DFT results

According to PBE0@PBE, LaAlO3 in I4/mcm has a computed Eg^dir of 6.051 eV. In the lab, LaAlO3 (perovskite, R-3c) shows a band gap of 5.6 eV.
According to PBE, LiLa3In4 in I4mm has a formation energy from the elements of -0.44 eV atom⁻¹.
At the GLLB-SC level, Cd3ZnSe2Te2 in Cm shows a computed energy gap of 1.11 eV.
According to MACE-MPA-0 (machine-learned potential), Hf4Zr3Mn in Pmm2 has a Voigt–Reuss–Hill shear modulus of 32.66 GPa and a polycrystalline Young's modulus (Hill) of 85.92 GPa.